Simulation summary

Calculations on 4H-CdBr2 with r2SCAN and r2SCAN+rVV10 (remark: signs depend on the cell's orientation) yield an electronic part of the linear electro-optic coefficient r33 of 0.20 pm/V, an electronic part of the linear electro-optic coefficient r51 of 0.16 pm/V and an electronic part of the linear electro-optic coefficient r13 of 0.14 pm/V.
With r2SCAN meta-GGA, we obtain for TiIrZnAl (F-43m) (remark: signs depend on the cell's orientation) an electronic part of the linear electro-optic coefficient r41 of 1.17 pm/V.